| Formula | Case | Functional | Remark | Result |
|---|---|---|---|---|
| aqueous reaction of H3PO4 with Si(NH2)2(OH)–NHSiH3 (a molecular model of silicon nitride) to cleave the Si–N linkage | 1 further explicit water, etchant at 1 mol/L, associative path | ωB97M-V/C-PCM//B3LYP-D4 | this method missed its lab check; probably overstates the barrier, as another protonated group would leave first; ωB97M-V's Si-N barriers are far below those from measured etch rates | Gibbs free energy barrier at 25 °C (largest rise from the reactants or any preceding minimum) 32.0 kJ mol⁻¹; log10 of the reaction rate per bond in 1/s from the Eyring equation at 25 °C with 1 M etchant 7.2 |
| Si-N bond breaking by F⁻(aq) in SiCN modeled as a SiF3-NHSi(CH3)3 cluster | 3 further explicit waters, etchant at 1 mol/L, associative path | PBE0-D3(BJ)/SMD//B3LYP-D4 | this method missed its lab check; ωB97M-V's Si-N barriers are far below those from measured etch rates | Gibbs free energy barrier at 25 °C (largest rise from the reactants or any preceding minimum) 43.5 kJ mol⁻¹; log10 of the reaction rate per bond in 1/s from the Eyring equation at 25 °C with 1 M etchant 5.2 |
| aqueous Cd-S scission with HBr as the etching species (Cd(OH)(H2O)2-SH cluster for CdS) | 3 further explicit waters, etchant at 1 mol/L, its parts already together, a path on which the metal first binds the new group | LC-ωPBE-D3(BJ)/SMD//B3LYP-D4 | this method missed its lab check; the metal has fewer neighbors than in many solids, so may react far more easily than its film; the metal may hold too few waters; ωB97M-V's barriers on metals are below measured ones | Gibbs free energy barrier at 25 °C (largest rise from the reactants or any preceding minimum) 56.2 kJ mol⁻¹; log10 k (Eyring, per bond, k in s⁻¹, 25 °C, 1 M preassociated etchant) 2.9 |
| aqueous cleavage of the Si-O bond of Si(OH)-O at a corner of the cube Si8O12, whose other corners bear H (a cluster model of SiO2) by HF2⁻ | 3 further explicit waters, etchant at 1 mol/L, associative path | ωB97M-V/C-PCM//B3LYP-D4 | this method missed its lab check | Gibbs free energy barrier at 25 °C (largest rise from the reactants or any preceding minimum) 54.9 kJ mol⁻¹ |
| rupture of the Si–N bond of Si(OH)3-NHSi(OH)3 (a molecular model of silicon nitride) by the OH⁻ anion together with the N(CH3)4⁺ cation in water | 3 further explicit waters, etchant at 1 mol/L, its parts already together, associative path | r2SCAN-D4/SMD//B3LYP-D4 | this method missed its lab check; ωB97M-V's Si-N barriers are far below those from measured etch rates | Gibbs free energy barrier at 25 °C (largest rise from the reactants or any preceding minimum) 48.4 kJ mol⁻¹; log10 k (Eyring, per bond, k in s⁻¹, 25 °C, 1 M preassociated etchant) 4.3 |
| aqueous Al-N scission with H3PO4 as the etching species (Al(OH)F(H2O)-NHAl(OH)2(H2O) cluster for AlN) | 3 further explicit waters, etchant at 1 mol/L, a path on which the metal first binds the new group | LC-ωPBE-D3(BJ)/SMD//B3LYP-D4 | this method missed its lab check; rough, as its top isn't a saddle; the metal has fewer neighbors than in many solids, so may react far more easily than its film; the metal may hold too few waters; ωB97M-V's barriers on metals are below measured ones; forms with a further bridge, which can be much lower, were left out | Gibbs free energy barrier at 25 °C (largest rise from the reactants or any preceding minimum) 68.3 kJ mol⁻¹; log10 of the reaction rate per bond in 1/s from the Eyring equation at 25 °C with 1 M etchant 0.8 |
| the aqueous cleavage of the B-O bond of B(OH)2-OSi(OH)3 (a cluster model of borosilicate glass) by OH⁻ | no further explicit waters, etchant at 1 mol/L, associative path | r2SCAN-D4/SMD//B3LYP-D4 | this method missed its lab check; with so few waters the barrier may be far off | Gibbs free energy barrier at 25 °C (largest rise from the reactants or any preceding minimum) 52.7 kJ mol⁻¹; log10 of the reaction rate per bond in 1/s from the Eyring equation at 25 °C with 1 M etchant 3.6 |
| the aqueous cleavage of the B-O bond of B(OH)2-OSi(OH)3 (a cluster model of borosilicate glass) by H3PO4 | 6 further explicit waters, etchant at 1 mol/L, an alternative to the lowest path found, associative path | r2SCAN-D4/SMD//B3LYP-D4 | this method missed its lab check | Gibbs free energy barrier at 25 °C (largest rise from the reactants or any preceding minimum) 56.3 kJ mol⁻¹ |
| the aqueous cleavage of the Ge-Si bond of GeH(SiH3)(OH)-SiH3 (a cluster model of SiGe) by NH2O⁻ | 3 further explicit waters, etchant at 1 mol/L, direct path with no adduct | ωB97M-V/C-PCM//B3LYP-D4 | this method missed its lab check; ωB97M-V's barriers for Ge and SiGe are far above those from measured etch rates | Gibbs free energy barrier at 25 °C (largest rise from the reactants or any preceding minimum) 79.6 kJ mol⁻¹; log10 of the reaction rate per bond in 1/s from the Eyring equation at 25 °C with 1 M etchant -1.1 |
| Si–O bond scission in Si(CH3)(OH)2-OH, a molecular model of low-k organosilicate glass, via acidic hydrolysis with H3O⁺ in water | 3 further explicit waters, etchant at 1 mol/L, associative path | ωB97M-V/C-PCM//B3LYP-D4 | this method missed its lab check; probably too high, as the hydronium must stay beside the bond | Gibbs free energy barrier at 25 °C (largest rise from the reactants or any preceding minimum) 74.5 kJ mol⁻¹; log10 of the reaction rate per bond in 1/s from the Eyring equation at 25 °C with 1 M etchant -0.3 |
| the aqueous cleavage of the Si-O bond of Si(OH)3-OSi(OH)3 (a cluster model of SiO2) by H3PO4 with H3O⁺ | 3 further explicit waters, etchant at 1 mol/L, its parts already together, an alternative to the lowest path found, associative path | ωB97M-V/C-PCM//B3LYP-D4 | this method missed its lab check | Gibbs free energy barrier at 25 °C (largest rise from the reactants or any preceding minimum) 77.6 kJ mol⁻¹ |
| the aqueous cleavage of the Si-C bond of Si(OH)3-CH3 (a cluster model of a low-k organosilicate) by water | 4 further explicit waters, in pure water, direct path with no adduct | r2SCAN-D4/SMD//B3LYP-D4 | this method missed its lab check | Gibbs free energy barrier at 25 °C (largest rise from the reactants or any preceding minimum) 183.6 kJ mol⁻¹; log10(k_Eyring/s⁻¹) per bond at 25 °C in pure water -19.4 |